DFT results

With r2SCAN + T-matrix and Boltzmann transport, we obtain for Pd on Si's site in 3C-SiC (F-43m) (charge +2, no free-carrier scattering, 1e20 defects/cm³) (remark: this method missed its lab check on dopants that give free carriers; the defect's scattering is probably a little low; may not be converged in the phonon mesh) a κ$_L$ (300 K, boundary MFP 20 nm) of 29.6 W/(m·K), a κ$_L$ (300 K, boundary MFP 100 nm) of 64.0 W/(m·K) and a κ$_L$ (300 K, boundary MFP 1000 nm) of 102 W/(m·K).